r²SCAN with HSE06 band edges run on Cu2GaBS4 (space group I-4), Sm on Cu's site, site 2c at 0 0.5 0.25, in the growth that favours it most (remark: further charges may be stable) finished: formation energy with the Fermi level at midgap = 4.62 eV
r²SCAN+rVV10 with HSE06 band edges run on Cu₂SiTe₃ (space group Cc), antisite Si on the Cu sublattice (Si_Cu), Wyck. 4a, frac. coords. 0.01 0.25 0.5, most defect-favoring growth limit finished: formation energy with the Fermi level at midgap = 2.15 eV